Formula & Space group & Case & Method & Cleaving energy [J m-2] \\
\hline
TaAsCl & R3m, No. 160 & free-standing 2D crystal, layer number N = 1 & rev-vdW-DF2 & 0.45 \\